Simulation summary

r²SCAN-D4//ωB97X-D3(BJ) predicts that the gas-phase dissociative ionization e⁻ + Co(NMe2)2 → Co(NMe2)⁺ + NMe2 + 2 e⁻ (remark: not checked against measurements) has a thermochemical threshold energy at 0 K of 9.55 eV.
r²SCAN-D4//ωB97X-D3(BJ) gives the gas-phase dissociative electron attachment e⁻ + AlH2(NHMe) → AlH(NHMe) + H⁻ (remark: not checked against measurements) a thermochemical threshold energy at 0 K of 2.78 eV.
B2GP-PLYP-D3(BJ)//ωB97X-D3(BJ) predicts that F-atom loss on electron ionization of gaseous CoOF2 (products: CoOF⁺ + F + 2 e⁻) (remark: not checked against measurements; a ground state's spin is unsure) has a thermochemical threshold energy at 0 K of 15.16 eV.
r²SCAN-D4//ωB97X-D3(BJ) gives the gas-phase dissociative ionization e⁻ + RhCp(CO)(PH3) → RhCp(PH3)⁺ + CO + 2 e⁻ (remark: not checked against measurements) a thermochemical threshold energy at 0 K of 8.83 eV.
r²SCAN-D4//ωB97X-D3(BJ) gives the gas-phase dissociative electron attachment e⁻ + AuMe(C2H4) → AuMe⁻ + C2H4 (remark: not checked against measurements) a thermochemical threshold energy at 0 K of 0.63 eV.
r²SCAN-D4//ωB97X-D3(BJ) gives the gas-phase dissociative electron attachment e⁻ + Ru(OMe)2 → Ru(OMe) + OCH3⁻ (remark: not checked against measurements) a thermochemical threshold energy at 0 K of 2.09 eV.
B2GP-PLYP-D3(BJ)//ωB97X-D3(BJ) predicts that the gas-phase dissociative electron attachment e⁻ + Te2 → Te⁻ + Te (parent molecule: ditellurium) (remark: not checked against measurements) has a thermochemical threshold energy at 0 K of 0.60 eV.
r²SCAN-D4//ωB97X-D3(BJ) predicts that the gas-phase dissociative electron attachment e⁻ + Mo(iPrCp) → Mo⁻ + iPrCp (remark: not checked against measurements) has a thermochemical threshold energy at 0 K of 1.70 eV.
ωB97M-V//ωB97X-D3(BJ) predicts that the gas-phase dissociative electron attachment e⁻ + Si(NEt2)(OMe)3 → Si(NEt2)(OMe)2 + OCH3⁻ (remark: not checked against measurements) has a thermochemical threshold energy at 0 K of 3.84 eV.
ωB97M-V//ωB97X-D3(BJ) predicts that the gas-phase ion-pair formation e⁻ + InF(NH2) → InF⁺ + NH2⁻ + e⁻ (remark: not checked against measurements) has a thermochemical threshold energy at 0 K of 10.15 eV.
B2GP-PLYP-D3(BJ)//ωB97X-D3(BJ) gives the gas-phase dissociative ionization e⁻ + SnMe2(NH2) → SnMe2 + NH2⁺ + 2 e⁻ (remark: not checked against measurements) a thermochemical threshold energy at 0 K of 13.14 eV.
ωB97M-V//ωB97X-D3(BJ) predicts that the gas-phase ion-pair formation e⁻ + AlMe2(vinyl) → AlMe2⁺ + C2H3⁻ + e⁻ (remark: not checked against measurements) has a thermochemical threshold energy at 0 K of 9.31 eV.
ωB97M-V//ωB97X-D3(BJ) gives the gas-phase dissociative ionization e⁻ + Ru(allyl)2(cod) → Ru(allyl)2⁺ + cod + 2 e⁻ (cod: 1,5-cyclooctadiene) (remark: not checked against measurements) a thermochemical threshold energy at 0 K of 8.80 eV.
PBE0-D3(BJ)//ωB97X-D3(BJ) predicts that H-atom loss on electron ionization of gaseous IrHF2 (products: IrF2⁺ + H + 2 e⁻) (remark: not checked against measurements) has a thermochemical threshold energy at 0 K of 13.18 eV.
CCSD(T)//ωB97X-D3(BJ) gives the gas-phase dissociative electron attachment e⁻ + Se(NH2) → Se⁻ + NH2 (remark: not checked against measurements) a thermochemical threshold energy at 0 K of 0.70 eV.
PBE0-D3(BJ)//ωB97X-D3(BJ) gives the gas-phase ion-pair formation e⁻ + Ti(OiPr)4 → Ti(OiPr)3⁺ + OiPr⁻ + e⁻ (remark: not checked against measurements) a thermochemical threshold energy at 0 K of 8.66 eV.